formula & symmetry & functional & result \\
\hline
NaCaMnBr6 & P312 & r2SCAN+U+rVV10 & plasma energy 0.91 eV; rms band velocity at the Fermi level 1.09 ×10⁵ m/s; ρλ 69.5 ×10⁻¹⁶ Ω m²; lowest Drude plasma frequency 0.85 eV; highest plasma frequency ω$_{p}$ in any direction 1.02 eV; figure of merit ρλ along the optimal transport axis 55.7 ×10⁻¹⁶ Ω m² \\
cubic Nb$_{3}$Ru & No. 225 & DFT-r2SCAN & plasma energy 5.93 eV; rms band velocity at the Fermi level 6.43 ×10⁵ m/s; ρλ 9.69 ×10⁻¹⁶ Ω m² \\
cubic TiTaW$_{2}$ & No. 216 & DFT-r2SCAN & plasma energy 7.57 eV; rms band velocity at the Fermi level 5.78 ×10⁵ m/s; ρλ 5.18 ×10⁻¹⁶ Ω m² \\
TiAuZn4 & P6/mmm & DFT-r2SCAN & plasma energy 3.71 eV; rms band velocity at the Fermi level 4.37 ×10⁵ m/s; ρλ 17.1 ×10⁻¹⁶ Ω m²; lowest Drude plasma frequency 3.33 eV; highest plasma frequency ω$_{p}$ in any direction 4.36 eV; figure of merit ρλ along the optimal transport axis 13.1 ×10⁻¹⁶ Ω m² \\
ZnAs4 & P21/c & DFT-r2SCAN & plasma energy 0.69 eV; rms band velocity at the Fermi level 3.83 ×10⁵ m/s; ρλ 411 ×10⁻¹⁶ Ω m²; lowest Drude plasma frequency 0.60 eV; highest plasma frequency ω$_{p}$ in any direction 0.78 eV; figure of merit ρλ along the optimal transport axis 324 ×10⁻¹⁶ Ω m² \\
tetragonal LiRaPo$_{2}$ & No. 129 & r2SCAN+rVV10 & plasma energy 4.17 eV; rms band velocity at the Fermi level 14.1 ×10⁵ m/s; ρλ 39.9 ×10⁻¹⁶ Ω m²; lowest Drude plasma frequency 0.08 eV; highest plasma frequency ω$_{p}$ in any direction 5.11 eV; figure of merit ρλ along the optimal transport axis 26.6 ×10⁻¹⁶ Ω m² \\
tetragonal ScPd$_{2}$Zn & No. 139 & DFT-r2SCAN & plasma energy 4.95 eV; rms band velocity at the Fermi level 6.28 ×10⁵ m/s; ρλ 13.2 ×10⁻¹⁶ Ω m²; lowest Drude plasma frequency 3.60 eV; highest plasma frequency ω$_{p}$ in any direction 6.89 eV; figure of merit ρλ along the optimal transport axis 6.61 ×10⁻¹⁶ Ω m² \\
orthorhombic SrNiGe$_{2}$ & No. 63 & DFT-r2SCAN & plasma energy 4.49 eV; rms band velocity at the Fermi level 5.41 ×10⁵ m/s; ρλ 14.0 ×10⁻¹⁶ Ω m²; lowest Drude plasma frequency 3.18 eV; highest plasma frequency ω$_{p}$ in any direction 5.41 eV; figure of merit ρλ along the optimal transport axis 9.82 ×10⁻¹⁶ Ω m² \\
monoclinic Ti$_{2}$Ta$_{4}$Ga$_{3}$C$_{3}$ & No. 15 & DFT-r2SCAN & plasma energy 3.87 eV; rms band velocity at the Fermi level 5.10 ×10⁵ m/s; ρλ 18.1 ×10⁻¹⁶ Ω m²; lowest Drude plasma frequency 3.15 eV; highest plasma frequency ω$_{p}$ in any direction 4.19 eV; figure of merit ρλ along the optimal transport axis 16.1 ×10⁻¹⁶ Ω m² \\
tetragonal Ca$_{2}$PdAu$_{3}$Al$_{4}$ & No. 115 & DFT-r2SCAN & plasma energy 4.99 eV; rms band velocity at the Fermi level 6.50 ×10⁵ m/s; ρλ 13.6 ×10⁻¹⁶ Ω m²; lowest Drude plasma frequency 3.40 eV; highest plasma frequency ω$_{p}$ in any direction 5.62 eV; figure of merit ρλ along the optimal transport axis 10.8 ×10⁻¹⁶ Ω m² \\
tetragonal BaRhPtGe$_{2}$ & No. 119 & DFT-r2SCAN & plasma energy 3.67 eV; rms band velocity at the Fermi level 5.13 ×10⁵ m/s; ρλ 19.4 ×10⁻¹⁶ Ω m²; lowest Drude plasma frequency 3.19 eV; highest plasma frequency ω$_{p}$ in any direction 3.89 eV; figure of merit ρλ along the optimal transport axis 17.3 ×10⁻¹⁶ Ω m² \\
Hf5Ge3B & P63/mcm & DFT-r2SCAN & plasma energy 2.77 eV; rms band velocity at the Fermi level 2.91 ×10⁵ m/s; ρλ 20.7 ×10⁻¹⁶ Ω m²; lowest Drude plasma frequency 2.22 eV; highest plasma frequency ω$_{p}$ in any direction 3.62 eV; figure of merit ρλ along the optimal transport axis 12.8 ×10⁻¹⁶ Ω m² \\
tetragonal Hf$_{2}$WIn & No. 123 & DFT-r2SCAN & plasma energy 4.07 eV; rms band velocity at the Fermi level 5.19 ×10⁵ m/s; ρλ 16.3 ×10⁻¹⁶ Ω m²; lowest Drude plasma frequency 3.67 eV; highest plasma frequency ω$_{p}$ in any direction 4.25 eV; figure of merit ρλ along the optimal transport axis 15.3 ×10⁻¹⁶ Ω m² \\
Sr2Pt5Au5 & Pmmm & DFT-r2SCAN & plasma energy 4.11 eV; rms band velocity at the Fermi level 6.07 ×10⁵ m/s; ρλ 18.9 ×10⁻¹⁶ Ω m²; lowest Drude plasma frequency 3.48 eV; highest plasma frequency ω$_{p}$ in any direction 4.86 eV; figure of merit ρλ along the optimal transport axis 15.4 ×10⁻¹⁶ Ω m² \\
orthorhombic In$_{3}$Se & No. 44 & r2SCAN+rVV10 & plasma energy 5.54 eV; rms band velocity at the Fermi level 9.97 ×10⁵ m/s; ρλ 16.8 ×10⁻¹⁶ Ω m²; lowest Drude plasma frequency 4.24 eV; highest plasma frequency ω$_{p}$ in any direction 6.37 eV; figure of merit ρλ along the optimal transport axis 13.5 ×10⁻¹⁶ Ω m² \\
orthorhombic Ti$_{3}$PdC & No. 74 & DFT-r2SCAN & plasma energy 2.72 eV; rms band velocity at the Fermi level 3.10 ×10⁵ m/s; ρλ 22.3 ×10⁻¹⁶ Ω m²; lowest Drude plasma frequency 2.48 eV; highest plasma frequency ω$_{p}$ in any direction 2.84 eV; figure of merit ρλ along the optimal transport axis 20.3 ×10⁻¹⁶ Ω m² \\